{"compound": "Fe₈NbZr₃", "space_group": "No. 115", "method": "r²SCAN+rVV10", "theoretical VBM–CBM gap [eV]": 0.0}
{"compound": "Ru₅Mg", "space_group": "No. 12", "system": "NSP calculation", "method": "r²SCAN", "theoretical density [g/cm³]": 10.25, "cohesion energy [eV atom⁻¹]": 5.50, "total DOS at the Fermi energy [per eV per atom]": 0.752}